Within harmonic transition-state theory on optB88-vdW//rev-vdW-DF2, Ti(CH₃C(CH₂)CH₃)F₃(ad) → TiF₃(ad) + CH₃C(CH₂)CH₃(ad) (γ-TiAl(110) slab, Al termination) (remark: the same calculation in rev-vdW-DF2 missed its lab check on barriers) is found to have a log10 of the forward rate coefficient in s⁻¹ at 200 °C of 4.1, a log10 of the forward rate coefficient in s⁻¹ at 300 °C of 5.6, a log10 of the forward rate coefficient in s⁻¹ at 400 °C of 6.6 and a lg(k_rev/s⁻¹) at 300 °C, site-normalised, unit coverages of 6.7. Within HSE06 on r2SCAN geometries, an O atom (bonded to 2 Ga and 1 Zn; 2.82 Å from the defect) at an O vacancy holding one H (charge +1; as H on metal; the missing O was bonded to 3 Ga; nearest metals Ga at 1.8 Å, Ga at 2.0 Å, Ga at 2.3 Å, Ga at 3.3 Å and Zn at 3.4 Å) in amorphous Ga-Zn oxide (Ga:Zn = 2:1) (remark: such values missed their lab check; a learned potential made the glass) is found to have a nuclear quadrupole coupling constant C_Q of ¹⁷O of 6.07 MHz. the reaction Ni(Me-amd)* + H* → Ni* + HMe-amd* on Ni/Si-terminated NiSi(111) (HMe-amd: N,N'-dimethylacetamidine, Me-amd: N,N'-dimethylacetamidinate) was studied in optB88-vdW//rev-vdW-DF2 (remark: the same calculation in rev-vdW-DF2 missed its lab check; the saddle is only one stage's, and another may be higher; DFT didn't follow the whole path), where its transition-state energy relative to the separately adsorbed reactants equals 1.58 eV. The reaction O(surface) + 2 HF(g) → 2 F(surface) + H2O(g) on fluorinated bixbyite In₂O₃(111) with 3.4 bridging F/nm², after substituting 2 F for each of 1.7 O/nm² (1.78 nm² supercell) was studied in RPBE//r2SCAN+rVV10 (remark: not checked against measurements), where its average reaction energy from zero to this coverage equals -0.84 eV and its average reaction energy from 1.1 per nm² to this coverage equals -0.97 eV. Within ωB97M-V//ωB97X-D3(BJ), the gas-phase reaction HfCp2Cl2 + SiH(NH2)3 → HfHCpCl2 + Si(NH2)3(cyclo[CHCHCHCHCH]) (second reactant: a molecular model of a hydride on nitride; surface modeled: silicon nitride) is found to have a transmission coefficient κ (Eckart tunneling, highest TS, 100 °C) of 1, a transmission coefficient κ (Eckart tunneling, highest TS, 200 °C) of 1, a transmission coefficient κ (Eckart tunneling, highest TS, 300 °C) of 1 and a transmission coefficient κ (Eckart tunneling, highest TS, 400 °C) of 1. CH3NCH adsorbed on Si-terminated ZrSi2(021) (axes c < a < b) was studied in r2SCAN+rVV10//rev-vdW-DF2 (remark: the same calculation in rev-vdW-DF2 missed its lab check), where its formation energy referenced to gas-phase CH₄, NH₃ and H₂ equals 1.88 eV. thermal ALD of Al3Ti on Al-terminated Al3Ti(110) from TiCl4, then AlCl3, then H2 (doses: 10 Pa for 2 s then 100 Pa for 10 s then 100 Pa for 10 s, with 5 s purges) was studied in a mean-field microkinetic model on RPBE//rev-vdW-DF2 (worse than guessing on published processes) (remark: this model missed its lab check; saturation is unsure, as dense layers rebuild the surface; no growth of Al3Ti; that may be false, as this functional puts deposition too far uphill), where its net Al atom uptake per ALD cycle at 100 °C equals -0.039 atoms/nm² and its net Ti atom uptake per ALD cycle at 100 °C equals -0.013 atoms/nm². Within r²SCAN, a silicon monovacancy adjacent to a carbon monovacancy (VSi–VC) in 4H-carborundum (quasi-cubic (k) C and Si sites, total magnetic moment 1 μ_B for q = -1 and 0 μ_B for q = -2, metastable configuration for q = -2) (remark: this method missed its lab check) is found to have a double acceptor level (−2/−1) above Ev of 1.99 eV and a double acceptor level (−2/−1) below Ec of 0.62 eV. Within RPBE + defect scattering theory, a nitrogen interstitial defect (Nᵢ) in triniobium aluminide (space group Pm3̄n) (remark: not checked against measurements; the lattice has imaginary phonons in one or more functionals; may not be converged with the cell's size; may depend on the cell's size) is found to have a residual resistivity per atomic percent in the dilute limit of 53.8 μΩ cm per at.%. hydrolysis of Si(OH)₃–OSiH₃ (a cluster mimicking SiO₂) at the Si–O bond promoted by HF(aq) (extra explicit waters: 3, etchant: 1 M, mechanism: associative, path: alternative to the lowest found) was studied in LC-ωPBE-D3(BJ)/SMD//B3LYP-D4 (remark: this method missed its lab check), where its Gibbs energy of activation at 25 °C taken as the largest increase from the reactants or any preceding minimum equals 87.8 kJ mol⁻¹. the attack of HF(aq) that breaks the Si–N bond of Si(NH₂)F₂-NHSiH₃ (a cluster representing silicon nitride) (extra explicit waters: 3, etchant: 1 M, mechanism: associative, path: alternative to the lowest found) was studied in ωB97M-V/C-PCM//B3LYP-D4 (remark: this method missed its lab check; ωB97M-V's Si-N barriers are far below those from measured etch rates), where its Gibbs energy of activation at 25 °C taken as the largest increase from the reactants or any preceding minimum equals 41.6 kJ mol⁻¹. An O atom (neighbours Ga at 2.02 Å (which has 6 O), In at 2.17 Å (6 O), In at 2.19 Å (6 O), In at 2.22 Å (6 O)) in amorphous In-Ga-Zn oxide (In:Ga:Zn = 3:1:2) (defect-free, quenched sample 3, 1 eV broadening, energy scale calibrated to ZnO's measured peak) was studied in r2SCAN with a full core hole (remark: such values missed their lab check; a learned potential made the glass), where its photon energy at which the O K-edge absorption cross section first reaches 0.25 Mb equals 531.95 eV, its E_centroid (O K-edge XAS, 528–548 eV) equals 538.21 eV, its energy of the 1st of 2 peaks in the oxygen K-edge X-ray absorption spectrum equals 534.3 eV and its energy of the 2nd of 2 peaks in the O K-edge XANES equals 538.4 eV. Within r2SCAN-D4//ωB97X-D3(BJ), the gas-phase reaction Hf(CH3O)(MeCp)2(CH3) + cyclo[NHSiH2NHSiH2] → Hf(cyclo[NSiH2NHSiH2])(MeCp)2(CH3) + CH3OH (second reactant: a molecular model of a silazane ring of two Si; surface modeled: silicon nitride) (remark: not checked against measurements; a structure keeps a stray imaginary mode) is found to have an enthalpy change from reactants to products at 298 K of 38.9 kJ mol⁻¹. a single Mo adatom on Ta(110) with Pd in a quarter of its top layer was studied in r2SCAN+rVV10 (remark: the added element's arrangement is assumed), where its dTS(ad–Ta), shortest, lowest-barrier hop equals 2.39 Å, its height h at the TS of the most favorable hop, above the top atom of the clean surface equals 1.85 Å, its q_Bader at the saddle point of the easiest hop equals -0.31 e and its magnitude of the adatom's Hirshfeld spin moment at the transition state of the lowest-barrier hop equals 1.27 μ_B. Within RPBE + defect scattering theory, an aluminum-on-silicon substitution (AlSi) in titanium monosilicide (space group Pnma) (remark: not checked against measurements; only the initial slope, as a whole at.% may add far less) is found to have a Δρ0,avg/c in the dilute limit of 5.34 μΩ cm per at.%. Within transition-state theory on optB88-vdW//r2SCAN+rVV10, pentakis(dimethylamido)tantalum adsorbed on a full inhibitor layer of acetic acid (bound by AcOH → C2H3O2* + ½ H2; 6.7 per nm²) on bare Cu(111) surface (surface cell area 1.48 nm²) (remark: not checked against measurements; with estimated vibrations) is found to have a log10[k_des,mol (s⁻¹)] at 150 °C of 11.7. Within r2SCAN+rVV10, acetic acid adsorbed on bare In0.5Ga0.5As(110) (coverage 0.69 per nm², intact) (remark: this method missed its lab check; the alloy is an ordered stand-in) is found to have an Ead (negative values indicate attraction to the surface) of -1.06 eV. Within ωB97M-V/SMD//B3LYP-D4, the reaction of aqueous NH₃ with Si(SiH₃)₃-H (a cluster model of silicon) that breaks the Si-H bond (reactants plus 3 explicit H2O, etchant conc. 1 M, direct non-adduct route) (remark: this method missed its lab check; the change with temperature is unreliable) is found to have a Gibbs energy of activation at 80 °C taken as the largest increase from the reactants or any preceding minimum of 171.7 kJ mol⁻¹ and a log10(k_Eyring/s⁻¹) per bond at 80 °C with 1 mol/L etchant of -12.5. Within r²SCAN, an O atom (bonded to 2 In, 1 Ga and 1 Zn; 3.38 Å from the defect) at an O vacancy holding two H (charge 0; as two H on metals; the missing O was bonded to 2 In and 2 Zn; nearest metals Zn at 1.8 Å, In at 2.2 Å, In at 2.4 Å, Zn at 3.0 Å and Ga at 3.4 Å) in amorphous InGaZnO_x (In/Ga/Zn molar ratio 1/1/2) (remark: such values missed their lab check; a learned potential made the glass; the sign means little, as η is near 1) is found to have a nuclear quadrupole coupling constant C_Q of ¹⁷O of -2.20 MHz and an asymmetry parameter η of the electric field gradient tensor of 0.91. HfO₂ in the polar orthorhombic Pca2_1 structure with Al replacing 3.12% and Gd replacing 3.12% of the cations, charge-balanced by vacancies on 1.56% of the O sites (at zero stress, single quasirandom Hf₃₀AlGdO₆₃ supercell without domain walls, tensor axes: 1 long axis, 3 along P (P = 0 in fluorite)) was studied in r2SCAN+rVV10 (remark: not checked against measurements), where its elastic constant C11 equals 358 GPa, its elastic constant C22 equals 398 GPa, its elastic constant C33 equals 395 GPa, its elastic constant C23 equals 131 GPa, its elastic constant C13 equals 107 GPa and its elastic constant C12 equals 141 GPa. Within GGA-PBEsol, wurtzite AlN alloyed with Zn and Ge at 25% and 25% of the cation sites, respectively (relaxed lattice parameters and positions (zero stress), one Al₂₄Zn₁₂Ge₁₂N₄₈ SQS, no configurational averaging) is found to have a stiffened longitudinal acoustic velocity along c of 8.83 km/s. Within r2SCAN + T-matrix and Boltzmann transport, a molybdenum interstitial defect (Moᵢ) in aluminium nitride (isotropic average, with 1e20 neutral defects per cm³) (remark: this method missed its lab check) is found to have a lattice thermal conductivity suppression (1 − κL/κL,0) at room temperature of 65 % and an excess thermal resistivity at room temperature of 5.3 m K/kW. MoO(OH)Br₂(ads) → MoO₂Br₂(ads) + H(ads) on Si-terminated tetragonal MoSi₂(112) was studied in r2SCAN+rVV10//rev-vdW-DF2 (remark: this method puts whole depositions too far uphill; the surface itself rearranges), where its energy change of the surface reaction, each species adsorbed on its own equals -0.01 eV. the ionization equilibrium [Sn(H₂PO₄)(H₂O)₄]⁺ ⇌ H⁺ + [Sn(HPO₄)(H₂O)₃] + H₂O in aqueous media (ligand, in any protonation state: phosphate) was studied in LC-ωPBE-D3(BJ)/SMD//B3LYP-D4 with no outer waters and a literature proton hydration energy (remark: the same calculation in ωB97M-V/SMD missed its lab check; the method's mean absolute error on like measurements is 4.1 log units), where its ionisation constant pKa at 25 °C equals -0.1.